Simulation summary

| formula | functional | remark | Hf-O bond length to the leaving ligand in the reactant [Å] | total bond order to the leaving ligand (Wiberg-Mayer analysis) | relaxed stretching force constant of the bond being broken [N/m] | Bader charge of the leaving ligand in the reactant [e] | D_e to unrelaxed fragments [kJ mol⁻¹] |
|---|---|---|---|---|---|---|---|
| gas-phase reaction Hf(NMe2)(OMe)3 → Hf(NMe2)(OMe)2 + OMe | PBE0-D3(BJ) | - | 1.921 | 0.95 | 385 | -0.68 | 504 |
| gas-phase reaction Hf(NMe2)3(OSiH3) → Hf(NMe2)3 + OSiH3 | PBE0-D3(BJ) | - | 1.967 | 0.84 | 326 | -0.73 | 597 |
| gas-phase reaction Hf(OH) → Hf + OH | PBE0-D3(BJ) | spin-orbit coupling is treated only roughly | 1.857 | 1.29 | 495 | -0.66 | 545 |
| gas-phase reaction Hf(NMe2)2(OH)2 → Hf(NMe2)2(OH) + OH | PBE0-D3(BJ) | - | 1.936 | 0.99 | 316 | -0.69 | 565 |
| gas-phase reaction HfCp2(OEt)2 → HfCp2(OEt) + OEt | PBE0-D3(BJ) | - | 1.952 | 0.93 | 269 | -0.67 | 465 |
| the gas-phase reaction HfF(OMe)3 → HfF(OMe)2 + OMe | PBE0-D3(BJ) | - | 1.906 | 0.99 | 424 | -0.66 | 511 |